Calculated properties

HSE06 on r2SCAN+rVV10 geometries predicts that Sn-substituted perovskite SrTiO3 (2 Sn on Ti sites per 8 formula units) (one quasi-random cell, stress-free) (remark: not checked against measurements) has an energy relative to 0.75 perovskite SrTiO3 + 0.25 perovskite SrSnO3 of 33.2 meV per formula unit.